First-principles data

Q: What does r2SCAN give for beryllium at the magnesium position (Be_Mg) (next to 3 Se and 1 Te) in Mg2Cd4Se5Te in P3m1, no. 156 (1 in every 8 substituted)?
A: The energy of substitution is 1.85 eV.

Q: What does r²SCAN+rVV10 give for a (100) slab of SrCrMn2F8 in Cmmm, no. 65 (d_slab = 7.0 Å) (remark: not the ground state)?
A: The γ_surf is 0.50 J/m2.